First-principles data

When an unsupported (111) nanosheet comprising 5 cationic layers of m-ZrO2 (P21/c) (with 4 × (O replaced by NH) on each face per 49 Å² cell) is calculated with r2SCAN+rVV10 (remark: not checked against measurements), the separation of cation layers 1 and 2 (layer 1 outermost, mean of the two faces) is 2.805 Å and the separation of cation layers 2 and 3 (layer 1 outermost, mean of the two faces) is 2.840 Å.

When a vacuum-separated HfO2 (101) slab containing 16 cation planes and constructed from the non-centrosymmetric orthorhombic structure (space group Pca2_1) (polar axis c, bare, faces named by its polarization as cut) is calculated with r2SCAN+rVV10 (remark: not checked against measurements; the film left that phase as it relaxed, and what it became depends on the search; the phase may yet survive in DFT; a lower form may have been missed), the interlayer spacing between cation layers 1 and 2 (numbered from the positively polarized surface) is 1.718 Å, the interlayer spacing between cation layers 2 and 3 (numbered from the positively polarized surface) is 1.916 Å, the interlayer spacing between cation layers 3 and 4 (numbered from the positively polarized surface) is 1.947 Å, the interlayer spacing between cation layers 4 and 5 (numbered from the positively polarized surface) is 1.869 Å, the interlayer spacing between cation layers 5 and 6 (numbered from the positively polarized surface) is 1.821 Å and the interlayer spacing between cation layers 6 and 7 (numbered from the positively polarized surface) is 1.961 Å.

When a vacuum-separated Hf0.5Zr0.5O2 (001) slab containing 6 cation planes and constructed from the non-centrosymmetric orthorhombic structure (space group Pca2_1) (polar axis c, Hf and Zr in alternate planes, with 1 × (O replaced by N on the positive face and H⁺ added on the negative face) per 26 Å² cell) is calculated with r2SCAN+rVV10 (remark: not checked against measurements), the interlayer spacing between cation layers 1 and 2 (numbered from the positively polarized surface) is 2.447 Å, the interlayer spacing between cation layers 2 and 3 (numbered from the positively polarized surface) is 2.555 Å, the interlayer spacing between cation layers 3 and 4 (numbered from the positively polarized surface) is 2.526 Å, the interlayer spacing between cation layers 4 and 5 (numbered from the positively polarized surface) is 2.544 Å and the interlayer spacing between cation layers 5 and 6 (numbered from the positively polarized surface) is 2.500 Å.